First-principles data

[PBE] ordered Sc₀.₅Ga₀.₅N (space group R3̄m): average volume per atom = 11 A^3/atom
[PBEsol] Fe2PtNi (space group Pmmm), -0.8% biaxial strain in the (010) plane: magnetic moment = 1.6 μ_B/atom